Q: What does LAK with a full core hole on r²SCAN geometries give for an O atom (of a hydroxyl; neighbours Zn at 2.12 Å (which has 4 O), Zn at 2.18 Å (4 O), In at 2.22 Å (5 O); H at 0.972 Å; 0.97 Å from the defect) at interstitial H (charge +1; as a hydroxyl; nearest metals Zn at 2.5 Å, Zn at 2.6 Å, In at 2.7 Å, In at 3.0 Å and Zn at 3.3 Å) in In-Ga-Zn oxide (amorphous, 5:1:6 metal atomic ratio) (1 eV broadening, energy scale calibrated to ZnO's measured peak) (remark: not checked against measurements; a learned potential made the glass)?
A: The oxygen K-edge photoabsorption cross section at peak 1 of 2 is 1.37 Mb and the σ<sub>peak</sub> (O K-edge, 2nd of 2 peaks) is 0.90 Mb.

Task: estimate the r²SCAN with half a core hole result for an O atom (neighbours Ga at 1.85 Å (which has 4 O), In at 2.07 Å (5 O), Zn at 2.07 Å (5 O)) in a-InGaZnO<sub>4</sub> (low density, 5.24 g/cc) (defect-free, quenched sample 2, 1 eV broadening, energy scale calibrated to ZnO's measured peak) (remark: not checked against measurements; a learned potential made the glass).
Answer: peak photoabsorption cross section in the single-peaked O K-edge spectrum 1.14 Mb

Q: What does r²SCAN with a full core hole give for an O atom (neighbours In at 2.06 Å (which has 5 O), In at 2.13 Å (5 O), In at 2.21 Å (5 O), In at 2.45 Å (5 O); 2.4 Å from the defect) at an O vacancy (charge +2; the missing O was bonded to 2 In and 2 Ga; nearest metals Ga at 2.2 Å, In at 2.3 Å, In at 2.5 Å, Ga at 2.8 Å and Zn at 3.3 Å) in In-Ga-Zn oxide (amorphous, 4:1:1 metal atomic ratio) (1 eV broadening, energy scale calibrated to ZnO's measured peak) (remark: not checked against measurements; a learned potential made the glass; includes a lasting rearrangement of the glass)?
A: The oxygen K-edge photoabsorption cross section at peak 1 of 3 is 1.18 Mb, the σ<sub>peak</sub> (O K-edge, 2nd of 3 peaks) is 0.67 Mb and the O K-edge XANES peak cross-section (peak 3 of 3) is 0.45 Mb.

Task: estimate the r²SCAN with half a core hole result for an O atom (neighbours Zn at 1.93 Å (which has 4 O), Zn at 2.01 Å (4 O), In at 2.17 Å (6 O), In at 2.24 Å (6 O)) in In-Ga-Zn oxide (amorphous, 4:2:3 metal atomic ratio) (defect-free, quenched sample 1, 1 eV broadening, energy scale calibrated to ZnO's measured peak) (remark: not checked against measurements; a learned potential made the glass).
Answer: oxygen K-edge photoabsorption cross section at peak 1 of 2 0.92 Mb and σ<sub>peak</sub> (O K-edge, 2nd of 2 peaks) 1.24 Mb

Task: estimate the r²SCAN with a full core hole result for an O atom (neighbours Ga at 1.87 Å (which has 4 O), Zn at 1.96 Å (4 O), Zn at 1.99 Å (4 O), Zn at 2.12 Å (4 O); 3.94 Å from the defect) at an O vacancy (charge +2; the missing O was bonded to 2 In and 2 Zn; nearest metals In at 2.0 Å, Zn at 2.4 Å, In at 2.5 Å, Zn at 3.2 Å and Zn at 3.3 Å) in In-Ga-Zn oxide (amorphous, 1:1:2 metal atomic ratio) (1 eV broadening, energy scale calibrated to ZnO's measured peak) (remark: not checked against measurements; a learned potential made the glass; includes a lasting rearrangement of the glass).
Answer: oxygen K-edge photoabsorption cross section at peak 1 of 3 1.10 Mb, σ<sub>peak</sub> (O K-edge, 2nd of 3 peaks) 1.10 Mb and O K-edge XANES peak cross-section (peak 3 of 3) 0.36 Mb

Task: estimate the r²SCAN with a full core hole result for an O atom (neighbours Ga at 1.89 Å (which has 4 O), Zn at 1.91 Å (5 O), In at 2.11 Å (5 O), In at 2.29 Å (5 O)) in In-Ga-Zn oxide (amorphous, 3:1:1 metal atomic ratio) (defect-free, quenched sample 4, 1 eV broadening, energy scale calibrated to ZnO's measured peak) (remark: not checked against measurements; a learned potential made the glass).
Answer: peak photoabsorption cross section in the single-peaked O K-edge spectrum 1.33 Mb

Q: What does r²SCAN with half a core hole give for an O atom (neighbours In at 2.12 Å (which has 5 O), In at 2.14 Å (5 O), In at 2.16 Å (6 O), In at 2.34 Å (7 O)) in amorphous In-Ga-O with In:Ga = 3:1 (defect-free, quenched sample 1, 1 eV broadening, energy scale calibrated to ZnO's measured peak) (remark: not checked against measurements; a learned potential made the glass)?
A: The oxygen K-edge photoabsorption cross section at peak 1 of 2 is 1.06 Mb and the σ<sub>peak</sub> (O K-edge, 2nd of 2 peaks) is 0.99 Mb.

Q: What does r²SCAN with a full core hole give for an O atom (neighbours Ga at 1.90 Å (which has 4 O), Zn at 1.94 Å (4 O), Zn at 1.98 Å (3 O), Zn at 2.05 Å (3 O); 3.17 Å from the defect) at an O vacancy (charge 0; the missing O was bonded to 4 Zn; nearest metals Zn at 1.5 Å, Zn at 1.8 Å, Zn at 1.9 Å, Zn at 3.2 Å and Zn at 3.3 Å) in amorphous In-Ga-Zn oxide (In:Ga:Zn = 1:1:4) (1 eV broadening, energy scale calibrated to ZnO's measured peak) (remark: not checked against measurements; a learned potential made the glass)?
A: The oxygen K-edge photoabsorption cross section at peak 1 of 4 is 1.07 Mb, the σ<sub>peak</sub> (O K-edge, 2nd of 4 peaks) is 0.89 Mb, the O K-edge XANES peak cross-section (peak 3 of 4) is 0.95 Mb and the cross section at the 4th of 4 maxima in the O K-edge XANES is 0.40 Mb.